{"formula": "HfNiCuAl", "sg": "P-6m2, no. 187", "xc": "DFT-r2SCAN", "number of 3p electrons per aluminum atom in filled states": 2.6, "mean energy of the filled aluminum 3p states measured from the Fermi level [eV]": -3.16}
{"formula": "Sc3Au2In", "sg": "P-3m1, no. 164", "xc": "DFT-r2SCAN", "number of 3d electrons per scandium atom in filled states": 1.9, "mean energy of the filled scandium 3d states measured from the Fermi level [eV]": -2.16, "number of 5d electrons per gold atom in filled states": 9.5, "mean energy of the filled gold 5d states measured from the Fermi level [eV]": -5.30, "number of 5s electrons per indium atom in filled states": 1.3, "mean energy of the filled indium 5s states measured from the Fermi level [eV]": -6.14}
{"formula": "HgSbAs", "sg": "R3m, no. 160", "xc": "r²SCAN+rVV10", "number of 4s electrons per arsenic atom in filled states": 1.8, "mean energy of the filled arsenic 4s states measured from the Fermi level [eV]": -11.22, "number of 4p electrons per arsenic atom in filled states": 3.5, "mean energy of the filled arsenic 4p states measured from the Fermi level [eV]": -3.89}
{"formula": "MgSnSi4O10", "sg": "P4/ncc, no. 130", "xc": "DFT-r2SCAN", "number of 2p electrons per oxygen atom in filled states": 5.2, "mean energy of the filled oxygen 2p states measured from the valence band edge [eV]": -3.94}